Computed values

compound	symmetry	theory	remark	highest zone-center phonon [cm⁻¹]
monoclinic Ag2CuGaF6 (silver copper gallium fluoride)	No. 12	PET-MAD-S 1.6 (machine-learned potential)	without LO-TO splitting	576
Rb2InLaS4	P2/m	r2SCAN	without LO-TO splitting	276
ZrSn2Te6	P-31m	BEEF-vdW	doubtful: it relaxed to a cell whose proportions differ from the given one's by over 8%; without LO-TO splitting	174
B3Al2N3P2	R3m	PET-OMat-S (machine-learned potential)	without LO-TO splitting	945